Simulation summary

With DFT (r2SCAN), we obtain for Ti9GeO20 in C2/m a net magnetic moment μ of 0.0 Bohr magnetons per atom. Calculations on KNi2Si in Pmmn, no. 59 with DFT (r2SCAN) yield a net magnetic moment μ of 0.0 Bohr magnetons per atom. With HSEsol, we obtain for CuAu-ordered GaAlAs2 in P-4m2, no. 115 a net magnetic moment μ of 0.0 Bohr magnetons per atom. Calculations on Cs3PdBr5 in P4/mbm, no. 127 with r2SCAN+rVV10 yield a net magnetic moment μ of 0.0 Bohr magnetons per atom. Calculations on NaTlTi4(PO4)6 in R-3, no. 148 with hybrid DFT (HSE06) yield a net magnetic moment μ of 0.0 Bohr magnetons per atom. Calculations on Ca3PbS4 in Pmmm, no. 47 with r2SCAN+rVV10 yield a net magnetic moment μ of 0.0 Bohr magnetons per atom. With r2SCAN+rVV10, we obtain for O3-type NaCrS2 (remark: the magnetic order is undecided) a net magnetic moment μ of 0.8 Bohr magnetons per atom. Calculations on Na2Sn3O7 in Pnma, no. 62 with DFT (r2SCAN) yield a net magnetic moment μ of 0.0 Bohr magnetons per atom. With DFT (r2SCAN), we obtain for CaPtF6 in R-3, no. 148 a net magnetic moment μ of 0.0 Bohr magnetons per atom. Calculations on NaUF6 in Fm-3m, no. 225 with r2SCAN+rVV10 (remark: the magnetic order is undecided) yield a net magnetic moment μ of 0.1 Bohr magnetons per atom. Calculations on Ba3SrSn4O12 in Pmmm with DFT (r2SCAN) yield a net magnetic moment μ of 0.0 Bohr magnetons per atom. With DFT-PBEsol, we obtain for C15 LaRu2 a net magnetic moment μ of 0.0 Bohr magnetons per atom. Calculations on Sc7In8VSe16 in C2/m, no. 12 with HSEsol yield a net magnetic moment μ of 0.1 Bohr magnetons per atom. With DFT (r2SCAN), we obtain for DyMg2In3 in Cmmm (remark: 4f moments left out) a net magnetic moment μ of 0.0 Bohr magnetons per atom. Calculations on Sr3Bi2Se6 in R-3m with HSE06+D3 yield a net magnetic moment μ of 0.0 Bohr magnetons per atom. With r2SCAN+rVV10, we obtain for K2SnTe2 in Cmc2_1, no. 36 a net magnetic moment μ of 0.0 Bohr magnetons per atom.